DFT results

Task: estimate the DFT (LDA) result for monoclinic ordered WHfSe$_{0.5}$S$_{0.5}$Te$_{3}$ (Pm, #6) (on the lattice of W2Mo2SeSTe6).
Answer: density of states within about 0.4 eV of the Fermi energy 0.442 states/eV per atom

Q: What does rSCAN give for monoclinic ZrPtS$_{4}$ (P2/m, #10)?
A: The computed energy band gap is 0.74 eV.

Task: estimate the DFT-PBEsol result for cubic LiAgGa$_{2}$ (Fm-3m, #225).
Answer: density of states within about 0.2 eV of the Fermi energy 0.291 states/eV per atom, second-order elastic constant C$_{11}$ 66.68 GPa, second-order elastic constant C$_{12}$ 66.93 GPa and second-order elastic constant C$_{44}$ 41.29 GPa

Q: What does PBE+U give for orthorhombic SrMn$_{4}$O$_{9}$ (Pmmn, #59)?
A: The total magnetic moment per atom is 0.86 μB per atom.